RhAl in Pm-3m, Zn migration by the vacancy mechanism, on Al's site, paired with a vacancy of Al
functional: DFT-r2SCAN
remark: this method missed its lab check
activation energy of diffusion at a fixed vacancy concentration: 2.25 eV

SiO$_{2}$ (nitrided) on SiC (4H polytype, polar planes), Si atom (bonded to 1 H at 1.71 Å and 3 C at 1.83 to 1.85 Å; bonded to the added H; 0.9 Å into the 4H-SiC from the interface at the Si face (0001) of 4H-SiC) at an O vacancy with added H (charge +1; 0.8 Å into the amorphous SiO2 from the interface at the Si face (0001) of 4H-SiC) in a stack
functional: HSE06 ΔSCF
remark: atoms' shifts narrowly missed their lab check; one small model of the interface; a lower structure may be missing; the frozen core made Si's shifts 12% too large in test molecules
core-level Si 2p binding-energy shift (relative to the same atom without the defect): 0.89 eV